DFT results

## decomposition of adsorbed CHCHCCHCC to adsorbed CCHCC and adsorbed C2H2 on the Ir(100) surface
rev-vdW-DF2 results
carbon–carbon distance in the transition structure (bond being broken): 2.07 Å
absolute value of the transition-state imaginary frequency, frozen slab: 437 cm-1
q_Bader(ads) at the TS: -1.03 e
zero-point vibrational energy correction to the forward reaction barrier: -0.07 eV

## the reaction CCHCHCHCO* → CHCHCHC* + CO* on Rh(100)
rev-vdW-DF2 results
carbon–carbon distance in the transition structure (bond being broken): 1.77 Å
absolute value of the transition-state imaginary frequency, frozen slab: 406 cm-1
q_Bader(ads) at the TS: -0.66 e
zero-point vibrational energy correction to the forward reaction barrier: -0.05 eV